First-principles data

Compound  System  Theory  Remark  Result
bare Cu(111)  ordered monolayer of the alkyne C10H18 (R-C≡CH → RCC* + ½ H2, R = octyl), 4.55 molecules per nm², 1 per cell  rev-vdW-DF2  this kind of calculation missed its lab check; such changes were mostly too negative  change in work function on coating -1.98 eV
clean TiN(100) surface  ordered monolayer of the alkyne C14H26 (R-C≡CH → RCC* + ½ H2, R = dodecyl), molecules packed at 3.74 per nm², 1 to a cell  rev-vdW-DF2  this kind of calculation missed its lab check; such changes were mostly too negative  change in work function on coating 0.68 eV
OH-terminated α-Al$_{2}$O$_{3}$(0001) with a bridging OH density of 15.3 nm⁻²  ordered monolayer of the aminosilane C8H21NSi (O-H* + R-SiMe2(NMe2) → O-SiMe2R* + HNMe2, R = butyl), molecules packed at 2.04 per nm², 2 to a cell  rev-vdW-DF2  this kind of calculation missed its lab check; such changes were mostly too negative  change in work function on coating (the step in the vacuum level, with no band bending) 0.33 eV
W(110) (clean surface)  ordered monolayer of the carboxylic acid C12H24O3 (R-COOH → RCOO* + ½ H2, R = 11-hydroxyundecyl), molecules packed at 3.54 per nm², 1 to a cell  r2SCAN+rVV10 on rev-vdW-DF2 geometries  this kind of calculation missed its lab check; such changes were mostly too negative; a carboxylate has bent over, and binds through its carbon too  change in work function on coating -1.85 eV
Mo(110) (clean surface)  ordered monolayer of the phosphonic acid C10H6F17O3P (R-PO(OH)2 → RPO3* + H2, R = 1H,1H,2H,2H-perfluorodecyl), molecules packed at 2.38 per nm², 1 to a cell  optB88-vdW on rev-vdW-DF2 geometries  this kind of calculation missed its lab check; such changes were mostly too negative; noisy by about 0.05 eV  change in work function on coating -0.45 eV
Co(0001) (clean surface)  ordered monolayer of the alkyne C6H10 (R-C≡CH → RCC* + ½ H2, R = butyl), molecules packed at 4.76 per nm², 1 to a cell  optB88-vdW on rev-vdW-DF2 geometries  this kind of calculation missed its lab check; such changes were mostly too negative; noisy by about 0.05 eV  change in work function on coating -1.31 eV
SiO$_{2}$(0001) (α-quartz, 9.7 geminal SiOH/nm²)  ordered monolayer of the silanetriol C6H8O3Si (O-H* + R-Si(OH)3 → O-Si(OH)2R* + H2O, R = phenyl), molecules packed at 4.87 per nm², 2 to a cell  optB88-vdW on rev-vdW-DF2 geometries  this kind of calculation missed its lab check; such changes were mostly too negative; the silanes aren't cross-linked; includes a rearrangement of the surface  change in work function on coating (the step in the vacuum level, with no band bending) -1.85 eV
clean Cu$_{2}$O(111) surface  ordered monolayer of the carboxylic acid C5H10O2 (R-COOH → RCOO* + H*, R = butyl, H* on a surface anion), molecules packed at 3.23 per nm², 1 to a cell  rev-vdW-DF2  this kind of calculation missed its lab check; such changes were mostly too negative; a non-stoichiometric surface may be more stable; includes a rearrangement of the surface  change in work function on coating (the step in the vacuum level, with no band bending) -0.75 eV
bare monoclinic HfO$_{2}$(-111) substrate  ordered monolayer of the thiol C11H24S (R-SH → RS* + H*, R = undecyl, H* on a surface anion), molecules packed at 2.29 per nm², 1 to a cell  r2SCAN+rVV10 on rev-vdW-DF2 geometries  this kind of calculation missed its lab check; such changes were mostly too negative  change in work function on coating (the step in the vacuum level, with no band bending) -0.77 eV
bare monoclinic ZrO$_{2}$(-111) substrate  ordered monolayer of the sulfonic acid C12H26O3S (R-SO3H → RSO3* + H*, R = dodecyl, H* on a surface anion), molecules packed at 2.25 per nm², 1 to a cell  BEEF-vdW on rev-vdW-DF2 geometries  this kind of calculation missed its lab check; such changes were mostly too negative  change in work function on coating (the step in the vacuum level, with no band bending) -0.99 eV
bare monoclinic WO$_{3}$(001) substrate  ordered monolayer of the sulfonic acid C6H6O3S (R-SO3H → RSO3* + H*, R = phenyl, H* on a surface anion), molecules packed at 3.69 per nm², 2 to a cell  BEEF-vdW on rev-vdW-DF2 geometries  this kind of calculation missed its lab check; such changes were mostly too negative; protons moved, so the layer isn't quite the equation's product  change in work function on coating (the step in the vacuum level, with no band bending) -2.56 eV
bare Ru(0001)  ordered monolayer of the phosphonic acid C4H11O3P (R-PO(OH)2 → RPO3* + H2, R = butyl), 3.97 molecules per nm², 1 per cell  optB88-vdW on rev-vdW-DF2 geometries  this kind of calculation missed its lab check; such changes were mostly too negative; noisy by about 0.05 eV  change in work function on coating -1.14 eV
bare anatase TiO2(101)  ordered monolayer of the carboxylic acid C12H24O2 (R-COOH → RCOO* + H*, R = undecyl, H* on a surface anion), 2.58 molecules per nm², 1 per cell  optB88-vdW on rev-vdW-DF2 geometries  this kind of calculation missed its lab check; such changes were mostly too negative  change in work function on coating (the step in the vacuum level, with no band bending) -1.42 eV
Ir(111) (clean surface)  ordered monolayer of the phosphonic acid C12H27O3P (R-PO(OH)2 → RPO3H* + ½ H2, R = dodecyl), molecules packed at 4.49 per nm², 2 to a cell  BEEF-vdW on rev-vdW-DF2 geometries  this kind of calculation missed its lab check; such changes were mostly too negative  change in work function on coating -2.49 eV
Ta(110) (clean surface)  ordered monolayer of the thiol C2H6S (R-SH → RS* + ½ H2, R = ethyl), molecules packed at 3.72 per nm², 2 to a cell  rev-vdW-DF2  this kind of calculation missed its lab check; such changes were mostly too negative  change in work function on coating -2.12 eV
Au(111) (clean surface)  ordered monolayer of the phosphonic acid C6H7O3P (R-PO(OH)2 → RPO3H* + ½ H2, R = phenyl), molecules packed at 4.58 per nm², 2 to a cell  rev-vdW-DF2  this kind of calculation missed its lab check; such changes were mostly too negative; without the herringbone reconstruction  change in work function on coating -1.28 eV